{"formula": "cubic Mo-Pt-Al compound Mo6PtAl", "sg": "Pm-3", "case": "neutral C interstitial, 32-site supercell", "xc": "DFT (PBE)", "maximum host-atom displacement [angstrom]": 0.388}
{"formula": "low cristobalite (SiO2)", "case": "neutral Si vacancy, 24-site supercell", "xc": "r2SCAN meta-GGA", "total magnetic moment per cell [μ_B]": 4, "maximum site-projected spin moment [μ_B]": 0.814}
{"formula": "monoclinic Si8GeC3", "sg": "Pm", "xc": "GFN1-xTB (tight binding)", "DOS within ~0.4 eV of EF [states/eV per atom]": 0.278}
{"formula": "rock salt RbCl", "case": "(001) surface plane, 16.3 Å slab", "xc": "DFT (PBEsol)", "ionization energy [eV]": 6.1}